Simulation summary

zinc-blende AsIn, silicon dopant on an indium site (Si_In), q = +1 by HSE06 → d(Si–As) for the 4 closest As atoms 2.42 Å, Si–As bond-stretching force constant (4 nearest As neighbours) 5.4 eV/Å²